DFT results

w-aluminum nitride, point defect As_Al, charge +1, spin 1/2, about Cs symmetry, nucleus: N with 3 Al at 1.90 to 1.94 Å and 1 As at 1.94 Å, 3.32 Å from the atom with the most spin, mean of 2 alike | HSE06 (remark: this charge is never the stable one) | smallest-magnitude principal value of the ¹⁴N hyperfine tensor 49.0 MHz | ¹⁴N A-tensor eigenvalue of intermediate magnitude 49.2 MHz | ¹⁴N hyperfine A-tensor eigenvalue with the largest absolute value 72.4 MHz | core-polarization contribution to the ¹⁴N isotropic hyperfine coupling constant -6.70 MHz
beta-silicon nitride, point defect As_N, charge -1, spin 1/2, on the N site with 3 Si at a mean 1.74 Å, about C1 symmetry, nucleus: N with 3 Si at 1.70 to 1.77 Å, 1.77 Å from the atom with the most spin | HSE06 (remark: this charge is never the stable one) | smallest-magnitude principal value of the ¹⁴N hyperfine tensor 47.3 MHz | ¹⁴N A-tensor eigenvalue of intermediate magnitude 47.6 MHz | ¹⁴N hyperfine A-tensor eigenvalue with the largest absolute value 52.7 MHz | core-polarization contribution to the ¹⁴N isotropic hyperfine coupling constant -0.53 MHz
c-boron nitride, point defect O_N, charge 0, spin 1/2, about Td symmetry, nucleus: N with 4 B at 1.56 Å, 2.92 Å from the atom with the most spin, mean of 24 alike | HSE06 (remark: this charge is never the stable one; may not be the lowest state of this charge; not fully relaxed; the cell is far too small for this state) | smallest-magnitude principal value of the ¹⁴N hyperfine tensor 1.54 MHz | ¹⁴N A-tensor eigenvalue of intermediate magnitude 1.65 MHz | ¹⁴N hyperfine A-tensor eigenvalue with the largest absolute value 1.66 MHz | core-polarization contribution to the ¹⁴N isotropic hyperfine coupling constant 0.14 MHz
hexagonal gallium nitride, point defect Na_Ga, charge -1, spin 1/2, about Cs symmetry, nucleus: N with 4 Ga at 1.94 to 1.96 Å, 2.93 Å from the atom with the most spin, mean of 2 alike | HSE06 | smallest-magnitude principal value of the ¹⁴N hyperfine tensor 1.82 MHz | ¹⁴N A-tensor eigenvalue of intermediate magnitude 1.83 MHz | ¹⁴N hyperfine A-tensor eigenvalue with the largest absolute value 9.83 MHz | core-polarization contribution to the ¹⁴N isotropic hyperfine coupling constant -2.58 MHz
sinoite (disilicon dinitride oxide), point defect Fe_Si, charge +1, spin 3/2, about C1 symmetry, nucleus: N with 2 Si at 1.75 to 1.76 Å and 1 Fe at 1.79 Å, 1.79 Å from the atom with the most spin | HSE06 (remark: the ground state is unsure) | smallest-magnitude principal value of the ¹⁴N hyperfine tensor -5.04 MHz | ¹⁴N A-tensor eigenvalue of intermediate magnitude 5.26 MHz | ¹⁴N hyperfine A-tensor eigenvalue with the largest absolute value 12.9 MHz | core-polarization contribution to the ¹⁴N isotropic hyperfine coupling constant 0.62 MHz